According to r2SCAN, an O atom (bonded to 1 Ga and 3 Zn; 3.51 Å from the defect) at interstitial H (charge +1; as a hydroxyl; nearest metals Ga at 2.4 Å, Zn at 2.5 Å, Ga at 2.6 Å, Ga at 3.0 Å and Ga at 3.1 Å) in amorphous Ga-Zn oxide (Ga:Zn = 2:1) (remark: not checked against measurements; a learned potential made the glass; without the cell's charged background, about 0.2 eV higher per unit of positive charge; with the core hole its sign may differ) has an initial-state O 1s binding-energy shift (relative to its element's mean in the defect-free film) of 0.56 eV and an initial-state O 1s binding-energy shift (relative to the same atom without the defect) of 0.15 eV.
According to r2SCAN, an O atom (bonded to 1 In, 1 Ga and 1 Zn; 3.66 Å from the defect) at an O vacancy holding one H (charge +1; as H on metal; the missing O was bonded to 1 In, 1 Ga and 1 Zn; nearest metals Ga at 1.9 Å, In at 2.1 Å, Zn at 2.2 Å, Ga at 3.5 Å and Zn at 3.6 Å) in non-crystalline In–Ga–Zn oxide with [In]:[Ga]:[Zn] = 1:4:1 (remark: not checked against measurements; a learned potential made the glass; without the cell's charged background, about 0.2 eV higher per unit of positive charge; with the core hole its sign may differ) has an initial-state O 1s binding-energy shift (relative to its element's mean in the defect-free film) of -0.51 eV and an initial-state O 1s binding-energy shift (relative to the same atom without the defect) of 0.01 eV.